Calculations on ZrBi3Ag3S8 (space group R-3m, #166) with DFT-PBEsol yield a volume of 22.2 Å³/atom.

Calculations on Ag3Sc3Te4Se2 (space group C2/m, #12) with DFT-PBEsol yield a volume of 23.7 Å³/atom.

Calculations on Sn2Pb2TeS3 (space group P4/mmm, #123) with DFT-r2SCAN yield a volume of 27.9 Å³/atom.

With PET-OMat-S (machine-learned potential), we obtain for PbPt10GeP2 (space group I4/mmm, #139) a volume of 16.3 Å³/atom.

Calculations on Mg4Ca4Si3Ge (space group I4mm, #107) with DFT-HSE06 yield a volume of 23.4 Å³/atom.

With PET-OMat-S (machine-learned potential), we obtain for YbIn2O4 (space group R-3m) a volume of 15.3 Å³/atom.

Calculations on ZnPdSrGe2 (space group I-4m2, #119) with r²SCAN+SOC yield a volume of 19.8 Å³/atom.

Calculations on PtNi3Ta8 (space group P422, #89) with DFT-PBEsol yield a volume of 15.7 Å³/atom.

With DFT-HSE06, we obtain for KRbSn2S2O (space group C2/m) a volume of 31.5 Å³/atom.

With DFT-r2SCAN, we obtain for InAuTe2 (space group I-42m, #121) a volume of 35.0 Å³/atom.

Calculations on B12SbP (space group R3m, #160) with DFT-PBEsol yield a volume of 9.5 Å³/atom.

With DFT-PBEsol, we obtain for NiCaBa (space group P2_1/m, #11) a volume of 33.0 Å³/atom.